With PBE0, we obtain for trigonal Ga₃SbAs₂ (space group P3m1) a theoretical band gap of 0.5 eV.